First-principles data

crystal; symmetry; functional; result
monoclinic RbBaVSe₄ (rubidium barium vanadium selenide); No. 11; r2SCAN+rVV10; "hole effective mass along b 0.48 mₑ; hole effective mass along a 2.1 mₑ"
monoclinic Rb₃TbDy₂O₆ (rubidium terbium dysprosium oxide); No. 12; r2SCAN; "hole effective mass along a 1.9 mₑ; hole effective mass along b 2.0 mₑ; m_h* (⊥ ab plane) 3.6 mₑ"
monoclinic Sr₄Ga₂O₇ (strontium gallium oxide); No. 14; r2SCAN; "hole effective mass along b 4.1 mₑ; effective hole mass along a direction tilted 27° from the c axis 5.1 mₑ; hole mass 11° off [101] 13 mₑ"
orthorhombic Ce₂ZrS₅ (cerium zirconium sulfide); No. 62; r2SCAN; "hole effective mass along b 4.0 mₑ; c-axis hole effective mass 12 mₑ"
ZrTeSe4; P2/m; r2SCAN+rVV10; "hole effective mass at 3° from the normal to the ab plane 0.11 mₑ; hole effective mass m_h* at 3° from [100] 0.69 mₑ; hole effective mass along b 0.72 mₑ"
orthorhombic Tl₂MgO₄ (thallium magnesium oxide); No. 74; r2SCAN; "c-axis hole effective mass 0.99 mₑ; hole effective mass along b 3.0 mₑ; hole effective mass along a 4.0 mₑ"
Li4PtIrO6; C2; r2SCAN; "hole effective mass m_h* at 4° from [100] 3.0 mₑ; hole effective mass along b 19 mₑ; hole effective mass at 4° from the normal to the ab plane 30 mₑ"
monoclinic Sr₃Pu₂HfAs₆ (strontium plutonium hafnium arsenide); No. 12; r2SCAN+rVV10; "hole effective mass along b 1.2 mₑ; hole effective mass m_h* at 10° from [100] 1.3 mₑ; hole effective mass at 10° from the normal to the ab plane 2.1 mₑ"
trigonal Cs₂O₈P₂Zr; No. 164; r2SCAN; in-plane (ab) hole effective mass 5.2 mₑ
LiAu2Br5; P1; r2SCAN+rVV10; "hole mass 17° off [11̄0] 0.55 mₑ; hole effective mass at 18° from the normal to the ab plane 4.9 mₑ; hole mass 8° off [110] 11 mₑ"
triclinic C₈H₂₁NO₄S; No. 2; r2SCAN+rVV10; "hole effective mass m_h* at 8° from [100] 4.2 mₑ; effective mass of holes at 23° to the b-axis 18 mₑ"
orthorhombic MnO₈SbSn₂; No. 65; r2SCAN+U; "hole effective mass along b 3.0 mₑ; c-axis hole effective mass 3.0 mₑ; hole effective mass along a 13 mₑ"